Calculated properties

Calculations on an O atom (bonded to 2 In and 2 Zn; 3.78 Å from the defect) at interstitial H (charge -1; as H on metal; nearest metals In at 1.8 Å, Zn at 2.0 Å, Zn at 2.5 Å, Ga at 3.2 Å and Zn at 3.2 Å) in amorphous InGaZnO4 quenched at 270 K/ps with LAK on r2SCAN geometries (remark: such values missed their lab check; a learned potential made the glass; usually not the lowest form at this charge; includes a lasting rearrangement of the glass) yield a C_Q(¹⁷O) of 4.16 MHz.